## an extra La atom in amorphous SiO2 of ordinary density, built by bond switching, charge 0, mean over cells' lowest sites
r²SCAN results
remark: the glass is a bond-switching model
Bader charge of La: 2.11 e
net spin moment: 1 μB